Calculations on MoCoSi (F-43m) with r²SCAN yield a N(E) within ~0.2 eV of E_F of 1.021 states/eV per atom, an avg. Fermi velocity v_F of 1.919 10⁵ m/s, a spin polarization ratio near the Fermi energy of 86.72 % and a maximum atom-resolved spin moment of 0.502 Bohr magnetons. Calculations on SnReS2Se2 (P3m1, trigonal) with LDA yield a N(E) within ~0.2 eV of E_F of 0.498 states/eV per atom. With optB88-vdW, we obtain for Sn2GeSi (Pmm2, orthorhombic) (remark: doubtful) a N(E) within ~0.2 eV of E_F of 0.072 states/eV per atom. With revPBE, we obtain for ZrTiN2 (R-3m) (+1.6% biaxial strain in the (0001) plane) a N(E) within ~0.2 eV of E_F of 0.399 states/eV per atom. With PBE, we obtain for WRu3 (Pm-3m, cubic) (constrained to the NbRu3 lattice) a N(E) within ~0.2 eV of E_F of 0.948 states/eV per atom, an avg. Fermi velocity v_F of 4.670 10⁵ m/s, a polycrystalline shear modulus in the Voigt-Reuss-Hill approximation of 157.0 GPa, a Young's modulus E in the Hill approximation of 397.1 GPa, a stiffness matrix element C11 of 417.3 GPa and a stiffness matrix element C12 of 212.9 GPa. Calculations on In2PSb (P3m1) (-3.6% biaxial strain in the (10-10) plane) with RPBE yield a N(E) within ~0.2 eV of E_F of 0.050 states/eV per atom. In the lab, NiAl (Pm-3m) shows a shear modulus of 71.5 GPa (B2, 298 K), a Young's modulus of 188 GPa (polycrystal, 298 K), a C11 of 212 GPa and a C12 of 143 GPa (B2, single crystal, 298 K). With PBEsol, we obtain for B2 NiAl (Pm-3m) a N(E) within ~0.2 eV of E_F of 0.419 states/eV per atom, an avg. Fermi velocity v_F of 7.262 10⁵ m/s, a polycrystalline shear modulus in the Voigt-Reuss-Hill approximation of 78.31 GPa, a Young's modulus E in the Hill approximation of 203.7 GPa, a stiffness matrix element C11 of 219.7 GPa and a stiffness matrix element C12 of 145.9 GPa. Calculations on hexagonal Sb2Te (P-3m1, trigonal) ((0001) in-plane biaxial strain of +1%) with revPBE (remark: doubtful) yield a N(E) within ~0.2 eV of E_F of 0.080 states/eV per atom. Calculations on Ta2WZrSi4 (Pmm2, orthorhombic) with PBE yield a N(E) within ~0.2 eV of E_F of 0.413 states/eV per atom. Calculations on L12 Ni3Ge with PBE (remark: doubtful) yield a N(E) within ~0.2 eV of E_F of 0.478 states/eV per atom. With RPBE, we obtain for WMo3Ir2Pt2 (Pmm2, orthorhombic) a N(E) within ~0.2 eV of E_F of 0.520 states/eV per atom. With r²SCAN+rVV10, we obtain for NbMoS4 (P-6m2, hexagonal) a N(E) within ~0.2 eV of E_F of 0.415 states/eV per atom.